Computed values

| crystal | symmetry | functional | K_0 [GPa] |
|---|---|---|---|
| TaNb5S6 | P-31m | DFT-HSE06 | 204 |
| Fe2CoNiPd4P4 | I-42m | DFT-HSE06 | 204 |
| CsKS | R-3m | MACE-MPA-0 (machine-learned potential) | 15 |
| InGa3TeSe3 | Cm | PET-OMat-S+D3(BJ) (machine-learned potential) | 28 |
| Ta4Al2CN | P-3m1 | PET-OMat-S (machine-learned potential) | 183 |
| LaAgZnGa2 | I-4m2 | DFT-PBEsol | 86 |
| TaNbRu3Co3 | P4mm | SevenNet-0 (machine-learned potential) | 227 |
| Na2Mg2PSb | P4mm | DFT-PBEsol | 33 |